vertical stack of monolayer GaS (top) and polar monolayer CuBiP2S6 (bottom), supercell √3×√3 over 1×1, rotated 30°, polar layer adapted to fit, change from the polar dipole pointing away from GaS to pointing toward GaS | HSE06 on r2SCAN+rVV10 geometries (remark: not checked against measurements) | shift of the GaS conduction band minimum relative to that of the polar layer -0.299 eV | shift in mean atomic-site electrostatic potential of GaS with respect to that of the polar layer 0.335 V